DFT results

At the rSCAN level, CaSr3S3O [P4/mmm] (remark: doubtful: the cell and its end members may not have kept one structure) shows an energy of mixing from Sr3CaO4 and Sr3CaS4 in the Pm-3m structure of 176.6 meV/atom.